BaTh3RuS3 (P4/mmm), (001) surface
functional: r2SCAN+rVV10
E_surf: 0.53 J/m²

LaFe2Si2C (I4/mmm)
functional: PBEsol
magnetization M: 0.00 Bohr magnetons per atom